First-principles data

Formula & Space group & System & Theory & Remark & Result \\
\hline
hexagonal LiO & P63/mmc & +0.75% uniaxial strain along [1-100] & GLLB-SC & doubtful & reciprocal of the direction-averaged inverse hole effective mass 2.873 mₑ \\
NSc2Ti6 & Fm-3m & - & r2SCAN & - & V/N 16.9 Å3/atom \\
CaCl6K2Pb & Fm-3m & - & r2SCAN & - & reciprocal of the direction-averaged inverse hole effective mass 1.063 mₑ; median photon energy hν for optical transitions 8.619 eV \\
BeMg3SeTe3 & Amm2 & - & WC & - & average electron effective mass 0.23 mₑ \\
Ga3La4O12Sc & P-1 & on the lattice of La4AlGa3O12 & HSE06 & - & average distance from each atom to its closest neighbor 2.030 Å; average nearest-neighbor distance at the 6-coordinate Sc site 2.027 Å \\
Sr3GeO & Pnma & -1.2% uniaxial strain along [010] & PBEsol & - & strain energy per atom 1.032 meV per atom; uniaxial stress (tension positive) -1.074 GPa \\
InSn4Sr & Immm & - & LDA & - & electronic density of states near the Fermi level (within about 0.2 eV) 0.412 states/eV per atom \\
C6H5AsO3 & P2_1/m & at 1 GPa & HSE06+D3 & - & V/N 10.4 Å3/atom \\
COScY & P6_3mc & - & HSE06 & - & onset energy of strong light absorption (abs. coeff. 10/μm) 2.396 eV; reflectivity at 589 nm 27.43 %; index of refraction at 589 nm 3.199; 589 nm extinction coefficient 0.036; index of refraction at 193 nm 2.191; 193 nm extinction coefficient 1.190 \\
Re3S4Se2 & P3m1 & - & r2SCAN+D3(BJ) & - & a 3.291 Å; lattice parameter c 18.76 Å; mass density 7.972 g/cm^3; average distance from each atom to its closest neighbor 2.428 Å \\
Ag2CuNiO4 & P2/m & +1% biaxial strain in the (001) plane & MS0 & - & electronic density of states near the Fermi level (within about 0.2 eV) 0.261 states/eV per atom; DOS spin polarization near E_F 5.76 %; highest spin moment of any atom 0.941 μB \\
Ag5Pt3 & Cmmm & +2.25% shear strain between [100] and [010] & LDA & - & electronic density of states near the Fermi level (within about 0.2 eV) 0.479 states/eV per atom \\
MnPt5Zn4 & P4/mmm & - & MACE-MPA-0 (machine-learned potential) & - & bulk modulus B 178 GPa \\
B4NbTi3 & R-3m & - & r2SCAN & - & V/N 11.8 Å3/atom \\
AsFe2I & R3m & at 3 GPa & LDA & - & magnetic moment per atom 0.47 μB/atom \\
Al2Au2Ba & I4/mmm & at 0.5 GPa & PBEsol & - & reflectivity at 589 nm 66.93 %; index of refraction at 589 nm 1.584; 589 nm extinction coefficient 3.533; index of refraction at 193 nm 0.897; 193 nm extinction coefficient 1.800 \\